NbTl2Br2Cl4 (C2/m) was studied in r2SCAN+rVV10, where its net moment equals 0.00 μB/atom.
Within r2SCAN meta-GGA, Pd6VSb (P4/mmm) is found to have a largest spin moment within a sphere of 1.89 μB.
Within r2SCAN meta-GGA, V4Cr3Rh (P4/mmm) is found to have a plasma frequency of 3.83 eV, a rms Fermi velocity of 4.20 ×10⁵ m/s, a resistivity times mean free path of 16.2 ×10⁻¹⁶ Ω m², a lowest plasma frequency of 3.79 eV, a highest plasma frequency of 3.90 eV and a resistivity times mean free path along best axis of 15.3 ×10⁻¹⁶ Ω m².
Sn2PdLa2 (C2/m) was studied in HSE06 hybrid DFT, where its calculated band gap equals 0.00 eV.
Within r2SCAN meta-GGA, GaCuIrFe (F-43m) is found to have an energy of formation of -0.19 eV/atom.
FeCuAgF6 (C2/c) was studied in r2SCAN+U, where its energy of formation equals -2.02 eV/atom.
Within HSE06 hybrid DFT, Sc4Y2C3S3 (C2/c) is found to have a calculated least direct gap of 1.13 eV and a calculated band gap with spin-orbit coupling of 0.51 eV.
Li2Ba2Pb7P12O40 (P-1) was studied in r2SCAN meta-GGA, where its calculated band gap equals 4.58 eV.